HSE06-D3//r²SCAN+rVV10 predicts that CF2 adsorbed on Si(100)-(2×1), with one H on each dimer atom (coverage 0.85 per nm², intact) (remark: not checked against measurements; at best metastable, as a reacted form is lower in r2SCAN+rVV10) has an adsorption energy, negative when adsorption is favourable of -0.18 eV.